First-principles data

crystal & space group & case & method & remark & result \\
\hline
Sr2Ru2O7 & I41/amd, No. 141 & N(O) (next to 4 Sr), 1 in 28 & HSE12s & - & largest atomic spin magnetic moment 1.819 Bohr magnetons \\
Ru3CoNiAl5 & P4mm, No. 99 & N(i) (q = 0), 40-atom cell & r2SCAN+rVV10 & - & electronic DOS in a window of about ±0.4 eV centered on the Fermi energy 0.423 states/eV per atom \\
Ta3Ni2 & I4/mmm, No. 139 & (110) facet, 8.9 Å film & r2SCAN meta-GGA & - & ⟨d_NN⟩ 2.553 Å; z_max − z_min of the slab's atomic positions 6.690 Å; shortest interatomic contact 2.459 Å \\
HfZrZn4 & Immm & (100) surface, 4.3 Å film & r2SCAN meta-GGA & - & work function Φ 4.27 eV \\
Ca2NiZn7 & P-4m2, No. 115 & Vac(Ca) (q = 0), 30-atom cell, from the pure elements & DFT (PBEsol) & - & formation energy E_f 3.08 eV \\
NiSnO3 & R3c, No. 161 & Fe(Ni), 1 in 8 & HSE06 hybrid DFT & - & calculated widest DOS gap near the Fermi level E_F 1.438 eV; calculated gap between the highest occupied and lowest unoccupied levels 0.717 eV; net spin magnetic moment per cell 2.001 Bohr magnetons; largest atomic spin magnetic moment 3.640 Bohr magnetons \\
Nb2W2O11 & R-3m, No. 166 & nanosheet, 2 layers & r2SCAN+rVV10 & - & valence band maximum below the vacuum level 9.32 eV \\
Zr6ON & P312 & - & DFT-LDA & - & electronic DOS in a window of about ±0.4 eV centered on the Fermi energy 0.757 states/eV per atom \\
Y2AgSe & Cmcm, No. 63 & - & DFT-LDA & doubtful: it includes the strain energy of another functional's geometry & enthalpy of formation -1.13 eV per atom \\
TaNb3Ga2 & Amm2 & - & DFT (PBEsol) & - & enthalpy of formation -0.20 eV per atom \\
W2CoNi & C2/m & (010) surface, 8.3 Å film & HSE06 hybrid DFT & - & calculated band gap E_g 0.00 eV \\
GaAl3P2As2 & Amm2, No. 38 & - & B1WC & - & calculated widest DOS gap near the Fermi level E_F 1.929 eV; calculated gap between the highest occupied and lowest unoccupied levels 1.929 eV \\